First-principles data

Formula; Case; Theory; Remark; Vertical level above valence band of Si0.25Ge0.75 (charge 0 to -1) [eV]; Relaxation energy after the vertical transition (charge 0 to -1) [eV]; Mass-weighted displacement ΔQ between the charge states (0/-1) [amu^½ Å]
interstitial H near the interface of SiO2 on relaxed Si0.25Ge0.75(001); 0.6 Å into the Si0.25Ge0.75 from interface 2, bonded to 2 Si at charge +1, bonded to 1 Si at charge -1; HSE06 hybrid DFT; "one site in one model; one charge is only metastable; its rebonding leaves an atom further out short of a bond; this method missed its lab check"; 0.37; 0.41; 4.3